{"formula": "Si2H6 adsorption on GaN(0001) covered by NH2 on 0.75 and NH3 on 0.25 of the top Ga atoms", "case": "coverage 0.95 per nm², intact", "xc": "HSE06-D3//r²SCAN+rVV10", "remark": "not checked against measurements; the slab has an unscreened polarization field", "adsorption energy, negative when adsorption is favourable [eV]": -0.39}
{"formula": "Al(CH3)2Cl adsorbed on Al-terminated RuAl(100) precovered with 2.5 Me-amd per nm²", "case": "1.61 nm² cell, Me-amd: N,N'-dimethylacetamidinate", "xc": "rev-vdW-DF2", "remark": "this method missed its lab check on clean surfaces", "surface binding energy of the adsorbate, E_b (negative if bound) [eV]": -1.41}
{"formula": "adsorbed H2 on Si-terminated TaSi2(10-12) carrying 5.2 pre-adsorbed Cl per nm²", "case": "1.53 nm² cell", "xc": "optB88-vdW//rev-vdW-DF2", "remark": "the same calculation in rev-vdW-DF2 missed its lab check on clean surfaces", "surface binding energy of the adsorbate, E_b (negative if bound) [eV]": -0.09, "shift in adsorption energy vs. the clean surface (positive if weaker) [eV]": -0.02}
{"formula": "CoCp(CO)2 adsorbed on a free monolayer of MoS2, with one top S in 16 missing", "case": "coverage 0.72 per nm², intact", "xc": "HSE06-D3//r²SCAN+rVV10", "remark": "not checked against measurements; at best metastable, as a reacted form is lower in r2SCAN+rVV10", "adsorption energy, negative when adsorption is favourable [eV]": -0.80}
{"formula": "atomic F adsorbed on Si-terminated MnP-type RhSi(011) (axes b < a < c) precovered with 7.6 F per nm²", "case": "1.58 nm² cell", "xc": "optB88-vdW//rev-vdW-DF2", "remark": "the same calculation in rev-vdW-DF2 missed its lab check on clean surfaces; the surface itself rearranges; the layer rearranges into a higher form than its reference, and a lower one may exist; an adsorbed state may be short-lived; the search may have missed a lower arrangement of the layer", "surface binding energy of the adsorbate, E_b (negative if bound) [eV]": -5.06, "shift in adsorption energy vs. the clean surface (positive if weaker) [eV]": 0.43}
{"formula": "Ni(dmap)2 adsorbed on Ni/Si-terminated NiSi(111) precovered with 13.0 Si per nm²", "case": "1.54 nm² cell, dmap: 1-dimethylamino-2-propoxide", "xc": "RPBE//rev-vdW-DF2", "remark": "the same calculation in rev-vdW-DF2 missed its lab check on clean surfaces; the search may have missed a lower arrangement of the layer", "surface binding energy of the adsorbate, E_b (negative if bound) [eV]": -0.25}
{"formula": "N2* on tmm-precovered Ru(0001) (2.9 tmm/nm²)", "case": "1.02 nm² cell, tmm: trimethylenemethane", "xc": "optB88-vdW//rev-vdW-DF2", "remark": "the same calculation in rev-vdW-DF2 missed its lab check on clean surfaces", "surface binding energy of the adsorbate, E_b (negative if bound) [eV]": -0.39, "shift in adsorption energy vs. the clean surface (positive if weaker) [eV]": 0.34}
{"formula": "PH3 adsorbed on chlorinated α-Al2O3(0001) bearing 5.1 terminal Cl and 5.1 bridging OH per nm²", "case": "coverage 0.73 per nm², intact", "xc": "rev-vdW-DF2//r²SCAN+rVV10", "remark": "not checked against measurements", "adsorption energy, negative when adsorption is favourable [eV]": -0.37}
{"formula": "HCOOH adsorbed on a Rh(111) slab already carrying 2.5 Me-amd per nm²", "case": "1.57 nm² cell, Me-amd: N,N'-dimethylacetamidinate", "xc": "r²SCAN+rVV10//rev-vdW-DF2", "remark": "the same calculation in rev-vdW-DF2 missed its lab check on clean surfaces; the slab's lower magnetic state isn't used", "surface binding energy of the adsorbate, E_b (negative if bound) [eV]": -0.99}
{"formula": "HF adsorbed on Ir(100)", "xc": "r²SCAN+rVV10//rev-vdW-DF2", "remark": "the same calculation in rev-vdW-DF2 missed its lab check", "surface binding energy of the adsorbate, E_b (negative if bound) [eV]": -0.25}
{"formula": "Hf(NEtMe)4 adsorbed on fluorinated β-Ga2O3(010), with 2.9 terminal F and 8.7 bridging F per nm²", "case": "coverage 0.49 per nm², intact", "xc": "r²SCAN+rVV10", "remark": "not checked against measurements; the surface is metastable, as it has a lower form; a bond of the surface opens", "adsorption energy, negative when adsorption is favourable [eV]": -3.84}
{"formula": "chd adsorbed on Mo(110) precovered with 10.7 O per nm²", "case": "1.12 nm² cell, chd: 1,3-cyclohexadiene", "xc": "r²SCAN+rVV10//rev-vdW-DF2", "remark": "the same calculation in rev-vdW-DF2 missed its lab check on clean surfaces; the layer rearranges into a higher form than its reference, and a lower one may exist; the layer has a lower arrangement that the search missed", "surface binding energy of the adsorbate, E_b (negative if bound) [eV]": -2.43, "shift in adsorption energy vs. the clean surface (positive if weaker) [eV]": 0.61}